1. ZnAlSbTe in R3m, rhombohedral: the study of doping limits (r2SCAN, against HSE06's band edges) lesser of the p-type doping limit above EV and the n-type doping limit below EC 0.02 eV